Crystal  Symmetry  Case  Functional  Remark  Result  measured
ordered In0.5Al0.5Sb  P3m1  (0001) biaxial strain, ε = -1%  PBEsol  -  a-axis lattice constant 4.427 angstrom; lattice constant c 22.02 angstrom; density ρ 5.138 g/cc; average nearest-neighbour interatomic distance 2.697 angstrom; d_min(Al–first shell) 2.651 angstrom; d_max from Al to its first coordination shell 2.692 angstrom  -
TiNbVN3 (titanium niobium vanadium nitride)  P3m1  -  PBE  -  a-axis lattice constant 2.875 angstrom; lattice constant c 8.223 angstrom; density ρ 6.593 g/cc; average nearest-neighbour interatomic distance 2.133 angstrom; d_min(Ti–first shell) 2.157 angstrom; d_max from Ti to its first coordination shell 2.159 angstrom  -
ordered Sn0.75Ge0.25  P-4m2  (001) biaxial strain, ε = -0.8%  PBE  -  a-axis lattice constant 4.514 angstrom; lattice constant c 6.496 angstrom; density ρ 5.379 g/cc; average nearest-neighbour interatomic distance 2.751 angstrom; d_min(Sn–first shell) 2.721 angstrom; d_max from Sn to its first coordination shell 2.842 angstrom  -
Si3GeSn2  Imm2  +1% biaxial strain in the (001) plane  r²SCAN  -  a-axis lattice constant 4.141 angstrom; b-axis lattice constant 4.170 angstrom; lattice constant c 17.55 angstrom; density ρ 4.322 g/cc; average nearest-neighbour interatomic distance 2.492 angstrom; d_min(Sn–first shell) 2.581 angstrom  -
ordered Sn0.5Si0.5O2  P2  -  PBE  -  a-axis lattice constant 5.853 angstrom; b-axis lattice constant 5.143 angstrom; lattice constant c 9.484 angstrom; density ρ 3.679 g/cc; average nearest-neighbour interatomic distance 1.724 angstrom; lattice angle β of the conventional cell 91.58 degrees  -
delta-AuSn  P63/mmc  -  PBEsol  -  a-axis lattice constant 4.336 angstrom; lattice constant c 5.532 angstrom; density ρ 11.64 g/cc; average nearest-neighbour interatomic distance 2.813 angstrom; closest interatomic contact involving gold 2.766 angstrom  a = 4.328 Å (NiAs type), density = 11.6 g/cm³ (NiAs type)
Ba3RhCrO6 (barium rhodium chromium oxide)  R-3c  -  PBE+U  -  a-axis lattice constant 10.13 angstrom; lattice constant c 11.36 angstrom  -
ordered W0.5Mo0.5O3  P4cc  under an applied pressure of 2.5 GPa  PBEsol  -  a-axis lattice constant 5.148 angstrom; lattice constant c 7.858 angstrom; density ρ 5.992 g/cc; average nearest-neighbour interatomic distance 1.816 angstrom  -
PtNiSi2 (platinum nickel silicide)  Pmn2_1  -  PBE  -  a-axis lattice constant 3.521 angstrom; b-axis lattice constant 5.402 angstrom; lattice constant c 5.837 angstrom; density ρ 9.271 g/cc; average nearest-neighbour interatomic distance 2.367 angstrom; d_min(Ni–first shell) 2.372 angstrom  -
Pb3S2Se  Immm  under uniaxial strain of +0.75% in the [100] direction  PBEsol  -  a-axis lattice constant 4.250 angstrom; b-axis lattice constant 5.976 angstrom; lattice constant c 12.61 angstrom; density ρ 7.933 g/cc; average nearest-neighbour interatomic distance 2.959 angstrom; d_min(Pb–first shell) 2.949 angstrom  -
CdZn2O3 (cadmium zinc oxide)  Cm  -  PBEsol  -  a-axis lattice constant 12.16 angstrom; b-axis lattice constant 3.330 angstrom; lattice constant c 8.062 angstrom; density ρ 6.114 g/cc; average nearest-neighbour interatomic distance 2.003 angstrom; lattice angle β of the conventional cell 104.3 degrees  -
SrDy2MnS5 (strontium dysprosium manganese sulfide)  I4/mcm  -  PBE  -  a-axis lattice constant 7.639 angstrom; lattice constant c 13.43 angstrom  -
Fe3O4 (iron(II,III) oxide)  Fd-3m  -  PBEsol  not the ground state  a-axis lattice constant 8.063 angstrom; density ρ 5.868 g/cc; average nearest-neighbour interatomic distance 1.912 angstrom; d_min(O–first shell) 1.906 angstrom; d_max from O to its first coordination shell 1.927 angstrom  a = 8.396 Å (spinel, coexisting with wustite, quenched from 1000 C), density = 5.18 g/cm³ (298 K)
ZrSnS2Se2  Cm  (100) biaxial strain, ε = -1.2%  r²SCAN+D3(BJ)  -  a-axis lattice constant 13.66 angstrom; b-axis lattice constant 3.683 angstrom; lattice constant c 6.455 angstrom; density ρ 4.914 g/cc; average nearest-neighbour interatomic distance 2.591 angstrom; d_min(Se–first shell) 2.664 angstrom  -
Cd2MgSe3  P3m1  +1.5% uniaxial strain along [1-100]  PBEsol  -  a-axis lattice constant 4.309 angstrom; lattice constant c 10.38 angstrom; density ρ 4.894 g/cc; average nearest-neighbour interatomic distance 2.603 angstrom; d_min(Cd–first shell) 2.627 angstrom; d_max from Cd to its first coordination shell 2.634 angstrom  -
Zr2As3Se  P4mm  -  PBE  -  a-axis lattice constant 3.814 angstrom; lattice constant c 8.131 angstrom; density ρ 6.827 g/cc; average nearest-neighbour interatomic distance 2.799 angstrom  -